Computed values

formula	case	method	remark	+1/0 trap level above the Al0.25Ga0.75N valence band edge [eV]
O-vacancy defect near the interface between Al2O3 and Al0.25Ga0.75N(0001)	Al0.25Ga0.75N(0001)/a-Al2O3, Ga face, interface 1, 3.0 Å into a-Al2O3, site coordinated by 4 Al	HISS	one site in one model; the same calculation in HSE06 missed its lab check	4.00